First-principles data

ordered RuSi0.5Ge0.5 in No. 4; r2SCAN+SOC; formation energy from the elements -0.44 eV/atom
Nb-Zn-Al compound Nb2ZnAl3 in No. 166; r2SCAN; DOS near EF (about ±0.2 eV) 0.273 states/eV per atom; G_Hill 115.8 GPa; E_VRH 277.7 GPa; elastic stiffness coefficient c11 303.2 GPa; elastic stiffness coefficient c12 76.38 GPa; elastic stiffness coefficient c13 74.57 GPa
Mn2IrO4 in P2/m; optB88-vdW; largest local spin magnetic moment μ_spin 4.355 Bohr magnetons
Pd-In compound PdIn in No. 221; PBEsol+SOC; DOS near EF (about ±0.2 eV) 0.347 states/eV per atom; ⟨vF⟩ 9.999 10⁵ m/s
low-cristobalite aluminum orthophosphate in No. 20; r2SCAN; energy per atom referenced to the P6422 structure -3.65 meV per atom
Co-Pt-Cu-Al compound CoPtCuAl3 in No. 25; PBEsol+DMFT; calculated electronic band gap 0.00 eV
Ru-Pt compound Ru5Pt4 in No. 139; PBEsol+DMFT; largest long-lived d-shell local moment in the paramagnetic state 0.133 Bohr magnetons; largest unscreened (instantaneous) d-shell local moment 1.596 Bohr magnetons; quasiparticle mass enhancement factor m*/mb 1.169
Mn-Co-In compound MnCo2In3 in No. 123; PBEsol; formation energy from the elements 0.13 eV/atom
MgHg3Te4 in P-43m; BEEF-vdW; formation energy from the elements -0.24 eV/atom
COS (carbon oxysulfide) in No. 160, at a pressure of 1.5 GPa; HSE06+D3; calculated electronic band gap 5.86 eV
Cd5ZnS4Te2 in P3m1; r2SCAN; elastic stiffness coefficient c33 93.05 GPa; elastic stiffness coefficient c44 12.96 GPa; polycrystalline Poisson's ratio ν (Hill average) 0.365; polycrystalline longitudinal sound velocity 3.795 km s⁻¹; transverse elastic wave velocity in the polycrystal 1.748 km s⁻¹; Debye temperature ΘD from the average sound velocity 194.7 K
ordered GeSe0.5Te0.5, isolated sheet, isotropic in-plane strain of +0.75%; PET-OMAD-S (machine-learned potential); lowest zone-centre optic mode frequency (negative when imaginary) 64.11 cm-1